Crystal	Symmetry	Case	measured	Theory	Remark	Result
CuFe	P-6m2	-	-	SevenNet-0 (machine-learned potential)	without LO-TO splitting	highest phonon wavenumber at q = 0 (without LO–TO splitting) 231 cm⁻¹
Sc2InAlO6	R3	-1% biaxial strain in the (0001) plane	-	hybrid DFT (HSE06)	-	computed lowest direct band-gap energy E_dir 5.779 eV
NaInO	F-43m	-	-	SevenNet-0 (machine-learned potential)	-	mean atomic volume 19.1 Å3/atom
PbNi2O3	Cmmm	on the lattice of PbPd2O3	-	DFT (PBEsol)	-	magnetic moment per atom 0.31 Bohr magnetons per atom
Ge3Si	P3m1	-	-	HSEsol	-	computed band gap E_g 0.55 eV
cobalt metal	Fm-3m	-	saturation moment per atom 1.7 μB (fcc, approximate value)	DFT (PBE)	-	magnetic moment per atom 1.70 Bohr magnetons per atom
In2SeS	R3m	-	-	DFT-LDA	-	electron band mass 0.08 m_0
Ga2InN3	P-3m1	-	-	GFN1-xTB (tight binding)	-	mean atomic volume 12.0 Å3/atom